First-principles data

We ran r²SCAN+rVV10 on monoclinic P21/c ZrO2 with 3.12% cation-site Ca doping and 1.56% of O sites vacant for charge compensation (stress-free, one quasi-random Zr31CaO63 cell) and found that its average Bader charge of Ca is 1.57 e, its average Bader charge of Zr is 2.68 e and its average Bader charge of O is -1.34 e.

We ran r²SCAN+rVV10//rev-vdW-DF2 on the reaction HCHO* → CH2* + O* on Mo(111) (remark: not checked against measurements) and found that its reaction energy for separately adsorbed reactants and products is -1.01 eV.

When an O vacancy near the interface of amorphous Al2O3 on bixbyite In2O3(001) (0.1 Å into the amorphous Al2O3 from interface 1, at a site bonded to 2 Al + 2 In) is calculated with TASK (remark: one site in one model; a metastable level in HSE06; a nearby site is lower; a lower state of another sort isn't counted; includes a wider rearrangement of the stack; not converged with the cell's size; a lower structure may be missing; the same calculation in HSE06 missed its lab check), the charge-transition level (+2/+1) above the valence band edge of bixbyite In2O3 is 2.42 eV.

We ran transition-state theory on r²SCAN+rVV10 on the reaction toluidine → C7H8N* + H* (by C-H scission; toluidine = p-toluidine) on clean Cu(111) (0.88 nm² cell, gas at 10 Pa) (remark: this method missed its lab check on sticking probabilities; assumes that the H is carried off) and found that its log10 of the net turnover frequency in s⁻¹ at 150 °C, neglecting competing reactions is -0.6, its log10 of the net turnover frequency in s⁻¹ at 250 °C, neglecting competing reactions is 0.3, its log10 of the net turnover frequency in s⁻¹ at 350 °C, neglecting competing reactions is 0.1 and its log10 of the net turnover frequency in s⁻¹ at 450 °C, neglecting competing reactions is 0.1.

We ran r²SCAN on r²SCAN+rVV10 geometries on an O atom (bonded to Ru, and to Ti of the surface; one of 2 alike) of intact adsorbed RuO4 on clean C54 TiSi2(001) surface (coverage 0.64 per nm²) (remark: the thin slab distorts; the surface is metastable, as it has a lower form; partly dissociated, with a bond stretched by over 18%; at best metastable, as a reacted form is lower; a bond of the surface opens) and found that its net Bader charge of the oxygen atom in the ground state is -0.97 e, its Bader charge on O in the core-hole state, including the charge of the hole is -0.68 e, its adsorbate Bader electron gain in the core-hole state (overstates charge transfer) is 0.79 and its initial-state ΔBE(O 1s) range across like atoms (max − min) is 0.18 eV.

When TiN(100) slab with N/Ti termination and a CH3O adsorbate layer (1.07 nm² cell) is calculated with optB88-vdW//rev-vdW-DF2 (remark: not checked against measurements), the mean energy of formation per adspecies at a surface density of 9.3 nm⁻², relative to CH4(g), H2O(g) and H2(g) is -0.14 eV, the mean energy of formation per adspecies at a surface density of 10.2 nm⁻², relative to CH4(g), H2O(g) and H2(g) is 0.01 eV and the mean energy of formation per adspecies at a surface density of 11.2 nm⁻², relative to CH4(g), H2O(g) and H2(g) is 0.14 eV.

When the band of the antisymmetric C-H stretch of CH3 bonded to N (mixed with the symmetric C-H stretch of CH3 bonded to C; 7 modes per cell) at the reacting site after the step O-H* + Hf(NEtMe)4 → O-Hf(NEtMe)3* + HNEtMe on a-SiO2 with 4.1 surface OH sites per nm² (1.5 nm² cell) is calculated with rev-vdW-DF2 (remark: such values missed their lab check in r2SCAN+rVV10; one small patch, and a learned potential made the glass; the product may have lower forms), the harmonic vibrational frequency (intensity-weighted average) is 2929 1/cm.

When the gas-phase ion-pair formation e⁻ + MoCpMe(CO) → MoCpMe⁻ + CO⁺ + e⁻ is calculated with r²SCAN-D4//ωB97X-D3(BJ) (remark: not checked against measurements; a ground state's spin is unsure), the reaction threshold energy from thermochemistry at 0 K is 15.35 eV.

When polar orthorhombic (Pca21) HfO2 with Y on 3.12% of the cation sites, Gd on 3.12% of the cation sites and compensating vacancies on 1.56% of the O sites (stress-free, one quasi-random Hf30YGdO63 cell) is calculated with r²SCAN+rVV10, the mean Born effective charge on Y atoms is 3.99 e, the mean Born effective charge on Hf atoms is 5.17 e, the mean Born effective charge on Gd atoms is 4.00 e and the mean Born effective charge on O atoms is -2.59 e.

When Y_Si in beta-trisilicon tetranitride (charge -2, spin 1/2, about Cs symmetry, nucleus: Si with 4 N at 1.70 to 1.74 Å, 5.29 Å from the atom with the most spin, mean of 2 alike) is calculated with PBEsol on HSE06 geometries (remark: this charge is never the stable one), the site spin magnetisation (Voronoi-cell integration) is 0.007 electrons.

We ran RPBE on Cu substituting for Al at the metastable form of the coincidence interface of RuAl(110) with O-terminated α-quartz SiO2(0001) (one solute atom per 1.26 nm², matched at 10:6 surface cells, rotated by 0°, SiO2 strained by 1.1% and -1%) (remark: the same calculation in r2SCAN missed its lab check; an idealized interface, with no sites tried inside the SiO2; the partner has distorted; the clean interface may be only metastable; the host has moments that may be an artifact; the interface was relaxed in a higher electronic state; the conductor would break within itself first; the fracture surfaces are metastable; the bare oxygen-rich face may have a lower form) and found that its change in ideal work of separation per segregant atom, Rice-Wang thermodynamic model, segregant on the RuAl fracture surface (negative if embrittling) is -0.52 eV.

We ran transition-state theory on r²SCAN+rVV10 on the etch step H2O2(g) → H2O (near the surface, with no covalent bond to it) + O (on its neighbour Ge and a further Si), with the surface's Ge-Si parted (the first reaction of H2O2 near the Si-Ge back bond of (*Ge)(*Si)(*SiH)SiH; Ge in place of one of the site's Si neighbours) on (2×1) Si(100) with H on every dimer atom, one each (1.18 nm² cell) (remark: this method missed its lab check on barriers; another bond may react more easily) and found that its log10 of the gas-surface reaction rate per open site in s⁻¹ at 1 Torr and 25 °C, gas phase as the initial state is -5.5, its log10 of the gas-surface reaction rate per open site in s⁻¹ at 1 Torr and 250 °C, gas phase as the initial state is -2.2, its log10 of the gas-surface reaction rate per open site in s⁻¹ at 1 Torr and 600 °C, gas phase as the initial state is -0.2, its base-10 logarithm of the forward rate constant in s⁻¹ at 25 °C, with the adsorbed state as the initial state is 0.3, its base-10 logarithm of the forward rate constant in s⁻¹ at 250 °C, with the adsorbed state as the initial state is 5.2 and its base-10 logarithm of the forward rate constant in s⁻¹ at 600 °C, with the adsorbed state as the initial state is 7.9.